Simulation summary

We ran PBE+U on Li2Cr2Al2O7 (P-31c, #163) and found that its lattice constant a is 4.958 Å and its lattice constant c is 16.55 Å.
When Li2ZnVF7 (Imma, #74) is calculated with PBE+U, the lattice constant a is 7.441 Å, the lattice constant b is 10.50 Å and the lattice constant c is 7.022 Å.